compound & case & functional & Ru-O bond length within the adsorbate [Å] & longest C-O bond length within the adsorbate [Å] & longest Ru-C bond length within the adsorbate [Å] \\
\hline
Ru(acac)(CO) adsorbed on Al/Ru-terminated RuAl(110) & acac: acetylacetonate & rev-vdW-DF2 & 2.09 & 1.40 & 2.47 \\